According to HSE06 on r2SCAN geometries, an In atom (bonded to 5 O and 1 H; to 6 O without the defect; 2.16 Å from the defect) at an O vacancy holding one H (charge +1; as H on metal; the missing O was bonded to 4 In; nearest metals In at 2.0 Å, In at 2.4 Å, In at 2.5 Å, In at 2.6 Å and In at 3.2 Å) in amorphous In-Ga mixed oxide with a molar In-to-Ga ratio of 3:1 (remark: such values missed their lab check, which had only other elements; a learned potential made the glass) has a QCC C_Q for In-115 of 180 MHz.
At the r2SCAN+rVV10//rev-vdW-DF2 level, CH3OH* → CH2OH* + H* on Mo(110) already carrying 7.1 × 10¹⁴ F adatoms/cm² (1.12 nm² surface supercell) (remark: not checked against measurements; the layer rearranges into a higher form than its reference, and a lower one may exist) shows a reaction energy with each species adsorbed separately of -0.02 eV.
According to harmonic transition-state theory on optB88-vdW//rev-vdW-DF2, the elementary step SiH3OC(CH3)(CHC(CH3)(O))* → acac* + SiH3* over the Co/Si-terminated CoSi2(110) slab (acac: acetylacetonate) (remark: the same calculation in rev-vdW-DF2 missed its lab check on barriers; a lower, chelated state may have been missed; it probably has a faster way to split) has a decadic logarithm of the forward rate coefficient in s⁻¹ at 200 °C of 2.4, a decadic logarithm of the forward rate coefficient in s⁻¹ at 300 °C of 4.1 and a decadic logarithm of the forward rate coefficient in s⁻¹ at 400 °C of 5.3.
At the transition-state theory on optB88-vdW//r2SCAN+rVV10 level, the reaction O-H* + Ru(PhEt)(Et-chd) → O-Ru(PhEt)(Et-chd·H)* (Ru(PhEt)(Et-chd) = (1-ethyl-1,4-cyclohexadiene)(ethylbenzene)ruthenium) on amorphous TiO2 with 4.1×10¹⁴ OH/cm² (surface cell area 1.46 nm², p = 10 Pa) (remark: r2SCAN+rVV10 missed its lab check on sticking probabilities; a higher saddle may lie on the way; a lower path may exist; crowded by its periodic images; one patch of a glass that a learned potential made; the product can fall back, so it assumes a further step that takes 1 s; the saddle covers only part of the step) shows a common logarithm of the net per-site reaction rate in s⁻¹ at 150 °C, competition from other reactions ignored of -0.1, a common logarithm of the net per-site reaction rate in s⁻¹ at 250 °C, competition from other reactions ignored of -0.6, a common logarithm of the net per-site reaction rate in s⁻¹ at 350 °C, competition from other reactions ignored of -2.7 and a common logarithm of the net per-site reaction rate in s⁻¹ at 450 °C, competition from other reactions ignored of -4.5.
At the B2GP-PLYP-D3(BJ)//ωB97X-D3(BJ) level, gaseous CuCl(CNMe) (name: chloro(methyl isocyanide)copper) (remark: not checked against measurements) shows an adiabatic electron affinity (EA_a) of 0.38 eV and a VDE of the anion of 1.15 eV.
According to r2SCAN, an O atom (bonded to 1 In and 1 Ga; 3.28 Å from the defect) at an O vacancy (charge 0; the missing O was bonded to 1 In, 1 Ga and 2 Zn; nearest metals Ga at 1.7 Å, Zn at 1.7 Å, In at 2.6 Å, Zn at 2.8 Å and Ga at 3.7 Å) in amorphous phase of InGaZnO4 (3 K/ps quench) (remark: such values missed their lab check; a learned potential made the glass) has a C_Q(¹⁷O) of 5.11 MHz and a quadrupolar asymmetry parameter η_Q of 0.75.
According to r2SCAN, an O atom (bonded to 2 In and 1 Ga; 3.01 Å from the defect) at interstitial H (charge -1; as a hydroxyl; nearest metals In at 2.4 Å, In at 2.5 Å, In at 2.9 Å, Ga at 2.9 Å and Ga at 3.3 Å) in amorphous In-Ga-Zn-O (In:Ga:Zn = 3:1:1) (remark: not checked against measurements; a learned potential made the glass; metals trap two of the electrons, and in HSE06 such forms are almost never as stable as charge +1; without the cell's charged background, about 0.2 eV higher per unit of positive charge; with the core hole its sign may differ) has an O 1s binding energy shift in the initial-state approximation, relative to the O mean in the pristine film of 0.09 eV and an initial-state ΔBE(O 1s) vs. the same atom without the defect of 0.05 eV.
According to ωB97M-V//ωB97X-D3(BJ), the gas-phase dissociation SF2Br⁺ → SF2 + Br⁺ (remark: not checked against measurements) has a fragmentation energy at 0 K of 4.17 eV.